Calculated properties

Task: estimate the CCSD(T)//ωB97X-D3(BJ) result for the HfF$_{2}$⁻ + NH$_{3}$⁺ ion-pair channel of gas-phase HfF$_{2}$(NH$_{3}$) under electron impact (remark: not checked against measurements; the spin-orbit correction may lower a closed shell slightly too much).
Answer: thermochemical threshold E$_{th}$(0 K) 10.21 eV

Q: What does ωB97M-V//ωB97X-D3(BJ) give for the gas-phase dissociative ionization e⁻ + AlCl(OiPr) → AlCl + OiPr⁺ (rearranged) + 2 e⁻ (remark: not checked against measurements; unsure, as CCSD(T) disagrees)?
A: The thermochemical threshold E$_{th}$(0 K) is 8.22 eV.

Task: estimate the CCSD(T)//ωB97X-D3(BJ) result for the gas-phase dissociative electron attachment e⁻ + SnH2(NMe3) → SnH2⁻ + NMe3 (remark: not checked against measurements).
Answer: thermochemical threshold E$_{th}$(0 K) -0.08 eV

Task: estimate the B2GP-PLYP-D3(BJ)//ωB97X-D3(BJ) result for the gas-phase dissociative electron attachment e⁻ + RhClBr2 → RhClBr + Br⁻ (remark: not checked against measurements; a ground state's spin is unsure).
Answer: thermochemical threshold E$_{th}$(0 K) -1.21 eV